First-principles data

We ran HISS on ordered InP0.8Sb0.2 [I-4m2, No. 119] and found that its calculated smallest direct gap is 1.027 eV.

When ordered RbTa0.5Nb0.5O3 [Imm2, No. 44] (using the K2TaNbO6 cell parameters) is calculated with r2SCAN, the calculated smallest direct gap is 2.478 eV.

When spinel CdAl2O4 [Fd-3m] (+3% shear strain between [110] and [001]) is calculated with DD-PBE0, the calculated smallest direct gap is 5.482 eV.

We ran B1WC on Ge1 In2 N4 Zn1 [I-4, No. 82] and found that its calculated smallest direct gap is 1.428 eV.